Calculated properties

SnCl4 (P21/c) by r2SCAN+rVV10 → volume 25.9 Å³/atom
ZnTe with 10^19.25 arsenic dopant atoms per cubic centimetre, synthesized at 1000 °C with the anion share set to 0.5 by HSE (33% exchange) defect energies with mass action → log10 of the holes per cm³ 19.25, log10 of the compensating charge per cm³ 15.88, supersaturation -0.0815 eV
La3Sn (Pm-3m), (110) surface by PBE → surface energy 0.89 J/m2
H in Mo doped with 150 ppm Sc at T = 95 °C by VASP (PBEsol) → migration barrier 0.112 eV, trap's binding energy 0.278 eV, log10 of the apparent D in m²/s -9.451
IrPtSi3 (Pnma), (210) surface by r2SCAN → work function 4.84 eV
antifluorite lithium sulfide, (331) surface by r2SCAN+rVV10 → surface energy 0.62 J/m2
W2MoSe6 (Cmcm) by HSE06 → computed band gap 1.48 eV
cubic ZnIn2S4 (Fd-3m) by r2SCAN+rVV10 → formation energy -0.84 eV/atom
PtCu (Pm-3m), compare: structure by RPBE → volume in RPBE 14.14 Å³ per atom, formation energy in RPBE -0.099 eV per atom
BaMgH4 (Cmcm) by HSE06 → computed band gap 3.21 eV
Si: the Si(001) surface with 1 Hf, 1 N and 1 H added, and 1 Si removed, structure 313e13 by r2SCAN → energy from the start -1.29 eV
Ba3LaBi3 (R3c), NSP calculation by PBE → volume 41.4 Å³/atom